{"formula": "RuCo2Cu", "sg": "Imm2", "xc": "DFT (LDA)", "near-Fermi-level density of states (DOS, window half-width ≈ 0.2 eV) [states/eV per atom]": 1.413, "average Fermi velocity [10⁵ m/s]": 1.961, "spin polarisation near the Fermi level [%]": -12.43, "largest on-site spin moment [μB]": 1.175}
{"formula": "Al2PSb", "sg": "#156", "xc": "DFT (LDA)", "remark": "without LO-TO splitting", "highest optical phonon frequency at Γ [1/cm]": 417}
{"formula": "MgS2SeZn2", "sg": "#156", "case": "biaxial ε_∥ = -1.5%, (0001) plane", "xc": "HSE06@PBE", "calculated minimum direct band gap [eV]": 2.609}
{"formula": "Ca3PSb", "sg": "Pmm2", "case": "-1.5% biaxial strain in the (010) plane", "xc": "DFT (PBE)", "calculated bandgap energy [eV]": 0.31}